DFT results

* beta-Si3N4, Nb replacing Si (NbSi), most stable geometry for each charge state: DD-r2SCAN (remark: not checked against measurements) relaxation volume (charge 0) 10.6 Å³
* gas-phase reaction Si(nPr)(OMe)3 + NH3 → Si(NH2)(OMe)3 + C3H8: r2SCAN-D4//PBE0-D3(BJ) (remark: not checked against measurements; the barrier from the reactants' complex may be much higher) activation enthalpy at 298 K (one step, from separated reactants) 188.0 kJ/mol